## CsCoIO6 (P312)
r²SCAN results
m*_DOS (electrons): 23 m₀
conduction-band effective DOS at 300 K: 2.7e+21 per cm³
energy separation to the next conduction band of the same spin: 0.00 eV
hole effective mass mh*: 18 m₀
mh* (DOS): 13 m₀
effective density of states at the valence band edge at 300 K: 1.2e+21 per cm³

## Sc3Hf4TiN8 (R-3m)
r²SCAN results
light transmittance τv of a 10 nm layer: 81 %
hyperbolic window width: 0.00 eV
interband ε2 averaged over 800–2500 nm: 17

## Co2Ga2Ge (P-3m1)
r²SCAN results
average volume per atom: 13 Å³ per atom

## La2YAg5 (I4/mmm)
r²SCAN results
reflectance (λ = 450 nm): 46 %
reflectance (λ = 550 nm): 55 %
reflectance (λ = 633 nm): 61 %
reflectance (λ = 650 nm): 61 %